Computed values

[r2SCAN meta-GGA] Ga₂AlB₂Sb₅ (Cm): electron effective mass = 0.30 m_0
[HSE06 hybrid DFT] CuGeNO (Pmmn): electron effective mass = 0.30 m_0